First-principles data

LAK ΔSCF on r²SCAN geometries predicts that an O atom (of a hydroxyl; neighbours Ga at 1.91 Å (which has 4 O), In at 2.21 Å (6 O); H at 0.974 Å; 0.97 Å from the defect) at interstitial H (charge -1; as a hydroxyl; nearest metals Ga at 2.5 Å, Ga at 2.7 Å, In at 2.7 Å, Zn at 2.7 Å and Ga at 2.8 Å) in non-crystalline InGaZnO4 (remark: a learned potential made the glass; it may ionize in a larger cell; metals trap two of the electrons, and in HSE06 such forms are almost never as stable as charge +1; includes a lasting rearrangement of the glass; without the cell's charged background, about 0.2 eV higher per unit of positive charge) has a ΔBE(O 1s) relative to the O mean in the defect-free film of 1.76 eV.